Simulation summary

Q: What does HSE06 give for Y2PtTe (No. 160)?
A: The cell volume per atom is 27.3 Å^3/atom.

Q: What does PET-MAD-S 1.6 (machine-learned potential) give for Mg2CdHg2Te5 (No. 160)?
A: The cell volume per atom is 34.8 Å^3/atom.

Q: What does PBEsol give for Ba2AlO3Br (P4/nmm)?
A: The electron effective mass m* is 0.55 m_0.

Q: What does r²SCAN give for HgP2 (C2/m)?
A: The ΔH_f is 0.40 eV atom⁻¹.

Task: estimate the PBEsol result for Ti6PtAu (No. 200).
Answer: electron-phonon resistivity at 300 K 48.4 uOhm cm

Q: What does r²SCAN give for half-Heusler MgAuSn?
A: The electron-phonon resistivity at 300 K is 7.5 uOhm cm.

Q: What does PBEsol give for ZrTaGe2Si2 (C2/m)?
A: The mean Ta-site bond distance (CN = 12) is 2.859 Å.

Q: What does HSE06 give for ZnTeO4 (No. 13) (under biaxial strain of +2.4% in the (010) plane)?
A: The longest center-to-vertex distance in the O coordination polyhedron is 2.243 Å and the out-of-plane strain ε_⊥ for the (010) orientation is -2.102 %.

Task: estimate the r²SCAN result for Be5Hf (P6/mmm).
Answer: cell volume per atom 10.1 Å^3/atom

Task: estimate the HSE06 result for SbTe2 (No. 12) (in the AsTe2 lattice).
Answer: calculated VBM–CBM gap 0.00 eV

Task: estimate the r²SCAN result for Nb2Pd3 (No. 71).
Answer: cell volume per atom 15.9 Å^3/atom

Task: estimate the HSE06 result for B2 AuMg (under biaxial strain of +1.5% in the (001) plane).
Answer: DOS near E_F (about ±0.2 eV) 0.249 states/eV per atom and average Fermi velocity 15.37 10⁵ m/s

Task: estimate the r²SCAN result for W4AlB (No. 97).
Answer: cell volume per atom 13.7 Å^3/atom

Task: estimate the HSE06 result for AuCu2Al (No. 47) (in the AuCu2Zn lattice).
Answer: calculated VBM–CBM gap 0.00 eV

Q: What does HSE12 give for Ti2NP (No. 160)?
A: The calculated VBM–CBM gap is 0.00 eV.

Task: estimate the PET-MAD-S 1.6 (machine-learned potential) result for InAl2As3 (Imm2).
Answer: lowest zone-centre optic mode frequency (negative when imaginary) 70.71 cm-1, orientation-averaged phonon thermal conductivity at 300 K 25.41 W/mK and average κ_L at 300 K (isotopically pure) 25.47 W/mK